Simulation summary

Co₂Sb₃ (101̄1) [No. 167], 7.9-Å-thick slab by DFT-PBEsol -> surface energy σ 1.3 J m⁻²
BaSr₂CaSb₂O (100) [No. 107], 9.9-Å-thick slab by DFT-r2SCAN -> surface energy σ 0.7 J m⁻²
CrCo₅Ga₄ (110) [No. 123], 6.0-Å-thick slab by PET-OMat-S (machine-learned potential) -> surface energy σ 1.6 J m⁻²
CsCl-type TiRu (110), 6.5-Å-thick slab by DFT-r2SCAN -> surface energy σ 2.8 J m⁻²
MoPAs [Cmc21], (010) surface, 11.5 Å film by MACE-MPA-0 (machine-learned potential) -> surface energy σ 0.8 J m⁻²
La₄YSn₃ (100) [No. 140], 12.4-Å-thick slab by PET-OMAD-S (machine-learned potential) -> surface energy σ 0.8 J m⁻²
stishovite (silicon(IV) oxide) [No. 136], (110) surface plane, 8.9-Å-thick slab by DFT-r2SCAN -> surface energy σ 1.5 J m⁻²; vs measured: SiO2 (amorphous): mean surface energy 0.26 J/m² (296 K, total surface energy (enthalpy), heat of solution)
Mg₂Zn₃Al₂ (110) [No. 12], 11.1-Å-thick slab by optB88-vdW (remark: doubtful: it includes the strain energy of another functional's geometry) -> surface energy σ 0.8 J m⁻²